Simulation summary

## pristine copper (100) substrate, surface Cu atom (bonded to 8 Cu, and to O of the adsorbate; 0.1 Å above the adsorbate-free surface's top heavy atom; one of 4 alike) beside intact adsorbed OH, adsorbate coverage of 0.99 per nm²
r²SCAN ΔSCF on r²SCAN+rVV10 geometries results
core-level Cu 2p3/2 binding energy (from the Fermi level, calibrated to one measured line): 932.38 eV
core-level Cu 2p3/2 binding-energy shift (relative to the substrate's own line): -0.42 eV
initial-state part of the Cu 2p3/2 shift (relative to the substrate's own line): -0.68 eV
final-state (screening) part of the Cu 2p3/2 shift (relative to the substrate's own line): 0.26 eV

## clean Cu2O(111), surface Cu atom (bonded to O, and to C of the adsorbate; 0.6 Å below the adsorbate-free surface's top heavy atom) beside reacted Hf(MeCp)2Me(OMe) (split into C13H17HfO (on O) and CH3 (on Cu)), adsorbate coverage of 0.81 per nm²
PBEsol ΔSCF on r²SCAN+rVV10 geometries results
remark: its lab check passed, but had no case like this; another termination may be more stable; the surface is metastable, as it has a lower form; includes a rearrangement of the slab; its calibration, in a metal, may not carry over; other products may be lower; less sure for a transition metal in a compound
core-level Cu 2p3/2 binding energy (from the vacuum level of the adsorbate-free surface, calibrated to one measured line): 937.45 eV